Calculated properties

According to rev-vdW-DF2, bilayer CdI2 (antiparallel, AbC AcB stacking) (site order: bottom to top, uppercase = anion) (remark: not checked against measurements; sensitive to the choice of valence shells) has an interlayer spacing between the facing atomic planes of 3.412 Å. According to HISS, nitrogen on the oxygen site with added hydrogen near the interface of a-SiO2 on a-InGaZnO4 (1.1 Å deep in a-InGaZnO4, measured from interface 2) (remark: one site in one model; the defect moves or rebonds away from this site; an unsure charge correction; the passivant doesn't stay bonded at the defect; its depth differs with its charge; not checked against measurements) has a binding energy (positive if bound) relative to a free H atom (charge +4 before and after) of 2.00 eV. According to DFT-r2SCAN, interstitial Cl at the Frank partial of vacancy type in silicon (Si) (#227) (Burgers vector 1/3⟨111⟩, line along ⟨110⟩, fault plane (111), core structure: 5/7 ring, with every atom fourfold, one defect per 15.4 Å of line) (remark: not checked against measurements) has a transition level above the bulk valence band (+1/0, at the core) of 0.46 eV and a transition level above the bulk valence band (+1/0, in the bulk) of 0.74 eV. According to DFT-r2SCAN, F trapped at a vacancy of C in tungsten carbide (WC) (#187) (remark: not checked against measurements) has a log10 of the vacancies per host atom needed to trap half of the F (100 °C) of -61.9, a log10 of the vacancies per host atom needed to trap half of the F (400 °C) of -34.7 and a log10 of the vacancies per host atom needed to trap half of the F (800 °C) of -22.2. According to HSE06-D3(BJ)//r²SCAN+rVV10 with a CCSD(T) cluster correction, the etch step (*O)3SiF + HF(g) + H2O(g) → (*O)2SiF2 + *OH + H2O(g) (HF breaking the Si-O back bond, with H2O as the proton's relay) on (101) face of α-cristobalite SiO2 carrying 4.9 NH2 per nm² (periodic slab with a lateral area of 1.63 nm²) (remark: not checked against measurements; the surface is metastable, as it has a lower form) has a reaction energy (from the separated reactants to the separated products) of 0.18 eV and a reaction energy (from the separated reactants to the adsorbed products, before desorption) of -0.27 eV. According to DFT-r2SCAN, a sodium dopant on an indium site (Na_In) in indium gallium zinc oxide (ZnInGaO4) (#160) (ordered structure, neutral charge state) has an on-site force constant of Na (softest direction) of 3.1 eV/Å², an on-site force constant of Na (intermediate direction) of 8.0 eV/Å² and an on-site force constant of Na (stiffest direction) of 8.9 eV/Å². At the LC-ωPBE-D3(BJ)/SMD//B3LYP-D4 level, the hydrolysis of the Si-Si bond in Si(SiH3)(OH)2-SiH3 (a cluster model of silicon) in aqueous solution (cluster-continuum, 1 added explicit waters, pure H2O, addition–elimination via an adduct) (remark: this method missed its lab check) shows a Gibbs energy of the reactant complex relative to the separated reactants (25 °C) of 14.8 kJ/mol, a Gibbs energy of the first transition state relative to the separated reactants (Si-O forms and 2 H transfers, 25 °C) of 113.1 kJ/mol, a Gibbs energy of the intermediate relative to the separated reactants (adduct, 25 °C) of 103.1 kJ/mol, a Gibbs energy of the second transition state relative to the separated reactants (Si-Si breaks and H transfer, 25 °C) of 125.6 kJ/mol and a Gibbs energy of the product complex relative to the separated reactants (25 °C) of -85.3 kJ/mol. At the DFT-PBEsol level, CaTiO3 (perovskite, 8 f.u. cell, 2 Nd in place of Ca, 2 Al in place of Ti) (one SQS, stress-free, space group Pm) (remark: not checked against measurements; 4f levels left out) shows a calculated band gap of 2.2 eV. According to DD-r²SCAN, an iron dopant on a silicon site (Fe_Si) in 3C-silicon carbide (spin-polarized, total moment 3 μB at charge state +1 and 4 μB at charge state 0) has a transition level above valence band (+1/0) of 0.69 eV and a transition level below conduction band (+1/0) of 1.91 eV. According to DFT-r2SCAN, the complex formed by a germanium dopant on a gallium site and an iron dopant on a gallium site (Ge_Ga–Fe_Ga) in wurtzite gallium nitride (#186) (lowest-energy configuration for each charge state) (remark: not checked against measurements) has a relaxation volume (charge 0) of 1.8 Å³, a slope of the formation energy with tensile biaxial strain in the (001) plane (charge 0) of -38 meV/%, a slope of the formation energy with tensile strain under uniaxial stress along [100] (charge 0, minimum over orientations) of -25 meV/% and a slope of the formation energy with tensile strain under uniaxial stress along [100] (charge 0, maximum over orientations) of -2 meV/%. According to rev-vdW-DF2 on r²SCAN+rVV10 geometries, the reaction Si-O + H2S → Si-SH + H-O of one molecule with one Si-O bond in Si32C16O48H32 supercell representing OSG (SiCOH) with one CH2 bridge per three oxygen bridges (attack at the Si of one SiO4 unit, 1.62 Å bond picked for low final-state energy, leaving O shared by 2 Si with a bridging angle of 131°) (remark: barely checked against measurements; the glass is a bond-switching model; probably about 0.2 eV too low, to judge by coupled cluster on molecules) has a transition-state energy (relative to the free gas and the empty glass) of 2.31 eV and an activation barrier (from the molecule's lowest state beside the bond) of 2.72 eV. According to DFT-HSE06, an interstitial iron atom (Fe_i) in zinc-blende gallium arsenide (#216) (charge +2, spin 2, about C3v symmetry, nucleus: Ga with 4 As at 2.43 to 2.54 Å and 1 Fe at 2.86 Å, 2.86 Å from the atom with the most spin, mean of 3 alike) (remark: the isotropic part lacks core polarization) has a principal ⁶⁹Ga hyperfine value (smallest in size) of -0.44 MHz, a principal ⁶⁹Ga hyperfine value (middle in size) of 0.64 MHz and a principal ⁶⁹Ga hyperfine value (largest in size) of 6.80 MHz. According to DFT-PBEsol, amorphous Ta72Ti18N10 (melt-quenched) (remark: a learned potential made the glass) has a shortest distance from N to the nearest N of 2.58 Å, a shortest distance from N to the nearest Ti of 1.94 Å, a shortest distance from N to the nearest Ta of 2.02 Å, a shortest distance from Ti to the nearest Ti of 2.53 Å, a shortest distance from Ti to the nearest Ta of 2.50 Å and a shortest distance from Ta to the nearest Ta of 2.46 Å. At the r²SCAN+rVV10 level, the clean Rh(111) surface after uptake of 16.1 Br atoms/nm² (lateral cell area of 0.75 nm²) (remark: a rebuilt layer, which a real surface needn't reach; r2SCAN+rVV10's magnetism here may be an artefact) shows a number of broken back bonds in the cell of 17. According to r²SCAN ΔSCF on HSE06 geometries, an O atom (bonded to 2 Si at 1.61 to 1.62 Å with an angle of 163°; 2.7 Å from the defect's centre; 0.6 Å into the amorphous Si4O5N2 from the interface) at a regular Si-Si bond with added O (charge 0; 0.9 Å into the Si from the interface) in a stack of Si(001)–Si4O5N2 interface (remark: atoms' shifts narrowly missed their lab check; one small model of the interface) has a core-level O 1s binding-energy shift (relative to the same atom without the defect) of 0.04 eV. At the r²SCAN ΔSCF on r²SCAN+rVV10 geometries level, a C atom (bonded to 3 H and C; one of 2 alike) of intact adsorbed ZnEt2 on hydroxylated monoclinic ZrO2(-111) surface (4.5 bridging OH/nm²) (adsorption density 0.75 nm⁻²) (remark: not checked against measurements; a bond of the surface opens) shows a core-level C 1s binding-energy shift (relative to C bonded to 3 H and C in gaseous ZnEt2) of -1.41 eV, an initial-state part of the C 1s shift (relative to C bonded to 3 H and C in gaseous ZnEt2) of -0.27 eV and a final-state (screening) part of the C 1s shift (relative to C bonded to 3 H and C in gaseous ZnEt2) of -1.14 eV. According to DD-RSH-CAM, In on Al's site in Ga7AlAs8 (F-43m) (an ordered alloy) has an only stable charge of 0.00 e. At the rev-vdW-DF2 on r²SCAN+rVV10 geometries level, one O atom on free-standing monolayer h-BN with a four-atom hole (one N and its three neighbours) whose 6 rim atoms are replaced by O (remark: barely checked against measurements) shows a binding energy (at its deepest site, against the free atom, positive if bound) of 2.34 eV, an energy relative to ½ O2 (at its deepest site) of 0.73 eV and an energy relative to an adatom on the pristine sheet (at its deepest site) of -0.40 eV. At the harmonic transition-state theory on RPBE//rev-vdW-DF2 level, the reaction cyclo[C(CH2CH3)(Si)CHCHCHCH]* → (EtCp)* + Si* on Co/Si-terminated CoSi2(110) shows a log10 of the forward rate constant in s⁻¹ (200 °C) of 4.9, a log10 of the forward rate constant in s⁻¹ (300 °C) of 6.3, a log10 of the forward rate constant in s⁻¹ (400 °C) of 7.3 and a log10 of the backward rate constant in s⁻¹ (300 °C, per site at unit coverages) of 8.3. According to ωB97M(2) with measured sublimation enthalpies and rev-vdW-DF2's formation energy of the solid, the reaction Ni(PF3)4(g) + SiH3Cl(g) → NiSi(s) + 4 PF3(g) + H2(g) + HCl(g) (remark: the same calculation in ωB97M-V missed its lab check) has a reaction enthalpy at 298 K of 3.28 eV. According to RPBE on r²SCAN geometries, a substitutional manganese dopant (Mn_Nb) in niobium (Nb) (#229) has a magnetic moment of Mn of 2.62 μB. At the r²SCAN+rVV10 level, a parallel bilayer of CdI2-type PbBr2 with its upper layer shifted 5/6 of the cell's long diagonal from AbC CaB stacking (sites lettered from the bottom, anions in capitals, AbC AbC is at 1/3) (remark: not checked against measurements) shows an energy relative to AbC AbC stacking of 51.38 meV per unit cell and an interlayer spacing between the facing atomic planes of 3.537 Å. According to DFT (LDA), Hf0.5Zr0.5O2 (polar orthorhombic Pca2₁) doped with Lu on 6.25% of the cation sublattice and charge-balanced by vacancies on 1.56% of O sites (0% biaxially strained (111) film, disorder represented by a single Hf15Zr15Lu2O63 SQS, concerted polarization flip along the tetragonal pathway) (remark: the same calculation in r2SCAN+rVV10 missed its lab check; probably an upper bound; real films switch at far lower fields) has an intrinsic coercive field from the path's steepest slope (forward) of 10.1 MV/cm and an intrinsic coercive field from the path's steepest slope (backward) of 9.8 MV/cm. At the r²SCAN+rVV10//rev-vdW-DF2 level, SiH3 adsorbed on Si-terminated Mo3Si(110) precovered with 6.7 I per nm² (1.35 nm² cell) (remark: the same calculation in rev-vdW-DF2 missed its lab check on clean surfaces) shows a formation energy (against SiH4(g) and H2(g)) of 0.23 eV and a change in adsorption energy from the clean surface (positive if weaker) of 1.54 eV.